formula	symmetry	system	theory	calculated band gap [eV]	lab value
Zr3O	-	(11-20) slab, thickness ≈ 11 Å, Sn substituted for the outermost Zr	DFT-r2SCAN	0.00	-
ScPtPdIn	F-43m	(110) surface, 9.2 Å film	DFT-HSE06	0.00	-
SrCuGaSi2(100)	I-4m2	4.3 Å thick layer	DFT-r2SCAN	0.00	-
BaAgInP2	C2/m	-	DFT-HSE06	0.63	-
BC2V6	R-3	-	DFT-HSE06	0.00	-
HgS (mercury sulfide)	P4_2/mnm	(001) surface plane, 12.5 Å thick layer	DFT-HSE06	1.33	bulk HgS (α (trigonal)): band gap 2.0 eV
BeCd3S2Te2	R3m	-	OFR2	0.31	-
Mg2MnGaN4	Pmn2_1	-	DFT-r2SCAN	0.52	-
CaPdIn2	-	(001) slab, approximately 8 Å thick	vdW-DF-cx	0.00	-
Sc5RhAg4(101)	P4/mmm	13.0 Å thick layer	DFT-HSE06	0.00	-
LaSc5Zn4(110)	P4/mmm	9.4 Å thick layer	DFT (LDA)	0.00	-
Be3Zn3Si5GeAs12	P1	-	DFT-r2SCAN	1.30	-
MnRh5Cu2	I4/mmm	(100) surface, 7.5 Å film	DFT-r2SCAN	0.00	-
Sr4SnPbS6	C2	-	DFT (LDA)	1.92	-
Sr3PtGa3Ge2(10-10)	P-62m	12.4 Å thick layer	DFT-PBEsol	0.00	-
Mg5Cu(10-10)	P-62m	4.6 Å thick layer	DFT-HSE06	0.00	-
In5Al	Cmmm	-	DFT-HSE06	0.00	-
ZrSeTe	P6_3mc	two-dimensional structure, N = 3 layers	HSE06+D3(BJ)	0.25	-
Ba3PbTi2Nb2O12	I4mm	-	DFT-PBEsol	0.00	-
V3Cr2Ru	P4/mmm	-	HSEsol	0.00	-
LaPt4Si	Cmmm	-	DFT (LDA)	0.00	-
Lu2ScHfN4	Cmmm	-	DFT-PBEsol	0.00	-
BaIrGa2	R-3m	-	DFT-HSE06	0.00	-
LuCuO3	Pnma	-	DFT-HSE06	1.78	-